DFT results

According to r²SCAN + T-matrix and Boltzmann transport, a Ge-on-Al substitution in corundum (aluminum oxide) (charge -3, Ge relaxed off the site, no free-carrier scattering, 1e20 defects/cm³, averaged over directions) (remark: this method missed its lab check on dopants that give free carriers; may not be converged in the phonon mesh) has a κL (300 K, defect mass perturbation only) of 34.1 W/m·K. At the DFT-HSE06 level, a vacancy on the Si sublattice next to a Cl-on-C substitution in 4H-silicon carbide in P63mc (4H polytype, charge +1, spin 1, on the hexagonal site of Si and the quasi-cubic site of C, about Cs symmetry, nucleus: Si with 4 C at 1.83 to 1.91 Å, 3.18 Å from the atom with the most spin, mean of 2 alike) (remark: the isotropic part lacks core polarization) shows a ²⁹Si principal hyperfine coupling constant (smallest in magnitude) of 9.71 MHz, a median-magnitude eigenvalue of A(²⁹Si) of 10.3 MHz and a largest-magnitude principal component of A(²⁹Si) of 10.5 MHz. At the HSE06 ΔSCF on r²SCAN+rVV10 geometries level, an O atom (in C2H3O2; bonded to C, and to Zn of the surface; one of 2 alike) of reacted acetic acid (split into C2H3O2 (on Zn) and H (on O)) on hydroxylated wurtzite ZnO(0001) surface with 5.6 OH per nm² in bridge sites (coverage 0.92 per nm²) (remark: not checked against measurements; the slab has an unscreened polarization field; other products may be lower) shows an O 1s binding energy shift relative to O bonded to C in gas-phase AcOH of -3.07 eV. According to r²SCAN-D4//ωB97X-D3(BJ), gaseous ZnEt(NMe2) (name: (dimethylamido)(ethyl)zinc) (remark: not checked against measurements) has a vertical ionisation energy (VIE) of 7.27 eV. According to PBEsol at r²SCAN's lattice, a Si-on-N antisite defect in β-silicon nitride in P63/m (charge +1, C3 symmetry, atom: the defect's Si, with 1 N and 3 Si as neighbours) has a highest local vibrational mode (LVM) frequency with only this atom allowed to move of 539 cm⁻¹. At the r²SCAN + spin-orbit coupling level, CsCl-type LiAg in Pm-3m (remark: not checked against measurements) shows a spin-summed Fermi surface area of 31.0 Å⁻², a ⟨vF⟩ of 11.9 ×10⁵ m/s and a N(EF) of 0.274 states/(eV atom). According to a mean-field microkinetic model on RPBE//rev-vdW-DF2 (worse than guessing on published processes), thermal ALD of NiSi on Ni/Si-terminated NiSi(111) from NiCp2, then SiH3Cl (doses: 10 Pa for 2 s then 100 Pa for 10 s, with 5 s purges) (remark: this model missed its lab check; the model has no sink for the precursor's carbon, so any that stays limits growth; no growth of NiSi; that may be false, as this functional puts deposition too far uphill; not yet steady) has a net Ni loading per cycle at T = 400 °C of 0.00 atoms/nm² and a net Si loading per cycle at T = 400 °C of 0.0061 atoms/nm². According to r²SCAN + spin-orbit coupling + a Boltzmann size-effect model, γ2′-AuCd (averaged over orientations, single crystal with fully diffuse surfaces) (remark: not checked against measurements; its bulk resistivity comes from a calculation that missed its lab check) has a 295 K resistivity of a square nanowire, 5 nm × 5 nm cross-section of 28.0 μΩ cm, a 295 K resistivity of a square nanowire, 10 nm × 10 nm cross-section of 18.7 μΩ cm, a 295 K resistivity of a square nanowire, 20 nm × 20 nm cross-section of 14.0 μΩ cm and a 295 K resistivity of a square nanowire, 50 nm × 50 nm cross-section of 11.2 μΩ cm.